First-principles data

When In₆P₂NAs₃ (space group P31m) is calculated with DFT (PBE), the bulk modulus B0 is 59 GPa.